First-principles data

- GaAl5P6 in Cm, neutral Al vacancy (site 2 of 5), 36-atom cell: DFT (r2SCAN) total magnetic moment per cell 3 μB, maximum atom-resolved spin moment 0.292 μB
- TiSiC₂ in P3m1, Fe at the Si position (site 4 of 4), 1 out of 12: DFT (LDA) total magnetic moment per cell 4 μB, maximum atom-resolved spin moment 2.844 μB